DFT results

| compound | symmetry | case | functional | isotropic ¹³C hyperfine coupling a [MHz] | axial ¹³C hyperfine coupling b (A∥ = a + 2b) [MHz] | net spin on the atom (in its Voronoi cell) [electrons] |
|---|---|---|---|---|---|---|
| carbon | #227 | B_C-S_C, charge 0, spin 1/2, about Cs symmetry, nucleus: C with 4 C at 1.52 to 1.55 Å, 3.92 Å from the atom with the most spin, mean of 2 alike | PBEsol on HSE06 geometries | 25.6 | 1.27 | 0.016 |
| 3C-SiC | F-43m | C on Si's site next to N on C's site, 3C polytype, charge 0, spin 1/2, about C3v symmetry, nucleus: C with 3 C at 1.56 Å, part of the defect and with the most spin | DD-PBE0 on HSE06 geometries | 63.8 | 40.6 | 0.381 |